Simulation summary

PBEsol ΔSCF on r2SCAN+rVV10 geometries run on OH-terminated m-HfO2(-111) (terminal OH: 2.3 nm⁻², bridging OH: 2.3 nm⁻²), surface Hf atom (bonded to 6 O, and to Br of the adsorbate; 1.5 Å below the adsorbate-free surface's top heavy atom; one of 2 alike) beside intact adsorbed SiBr4, coverage = 0.76/nm2 (remark: its lab check passed, but had no case like this; partly dissociated, with a bond stretched by over 18%; at best metastable, as a reacted form is lower; less sure for a transition metal in a compound) finished: core-level Hf 4f7/2 binding-energy shift (relative to the substrate's own line) = 0.25 eV